Task: estimate the r2SCAN+D4 result for BiScTe3 (space group R3m).
Answer: energy barrier for interlayer sliding 2.45 meV/Å² and interlayer sliding barrier (at the harder gap if there are two) 2.45 meV/Å²

Q: What does optB86b-vdW give for rhombohedral ScSbS3 (space group R3m, rhombohedral)?
A: The energy barrier for interlayer sliding is 2.18 meV/Å² and the interlayer sliding barrier (at the harder gap if there are two) is 2.18 meV/Å².

Task: estimate the optB86b-vdW result for SnGe2As3 (space group C2/m).
Answer: energy barrier for interlayer sliding 4.95 meV/Å² and interlayer sliding barrier (at the harder gap if there are two) 4.95 meV/Å²

Task: estimate the r2SCAN result for Na2CaSi4 (space group R-3m).
Answer: energy barrier for interlayer sliding 1.25 meV/Å² and interlayer sliding barrier (at the harder gap if there are two) 1.25 meV/Å²

Q: What does r2SCAN+U+rVV10 give for CuC3H2O4·H2O (space group Pmn21)?
A: The energy barrier for interlayer sliding is 4.66 meV/Å² and the interlayer sliding barrier (at the harder gap if there are two) is 4.66 meV/Å².

Task: estimate the r2SCAN+rVV10 result for Zr5P2Te4 (space group R-3m).
Answer: energy barrier for interlayer sliding 1.83 meV/Å² and interlayer sliding barrier (at the harder gap if there are two) 1.83 meV/Å²

Q: What does r2SCAN give for orthorhombic MnRhBi3 (space group Cmmm, orthorhombic)?
A: The energy barrier for interlayer sliding is 2.60 meV/Å² and the interlayer sliding barrier (at the harder gap if there are two) is 2.60 meV/Å².

Task: estimate the r2SCAN+D4 result for orthorhombic Ge2TeSe (space group Pmc2_1, orthorhombic).
Answer: energy barrier for interlayer sliding 4.00 meV/Å² and interlayer sliding barrier (at the harder gap if there are two) 4.00 meV/Å²

Q: What does r2SCAN+rVV10 give for trigonal Gd2SnI2 (space group P-3m1, trigonal)?
A: The energy barrier for interlayer sliding is 1.37 meV/Å² and the interlayer sliding barrier (at the harder gap if there are two) is 1.37 meV/Å².

Task: estimate the r2SCAN+rVV10 result for CrSBr (space group Pmmn).
Answer: energy barrier for interlayer sliding 5.06 meV/Å² and interlayer sliding barrier (at the harder gap if there are two) 5.06 meV/Å²

Task: estimate the r2SCAN+rVV10 result for 1T-NbSe2 (space group P-3m1).
Answer: energy barrier for interlayer sliding 2.99 meV/Å² and interlayer sliding barrier (at the harder gap if there are two) 2.99 meV/Å²

Task: estimate the optB86b-vdW result for 3R-tantalum carbosulfide.
Answer: energy barrier for interlayer sliding 1.67 meV/Å² and interlayer sliding barrier (at the harder gap if there are two) 1.67 meV/Å²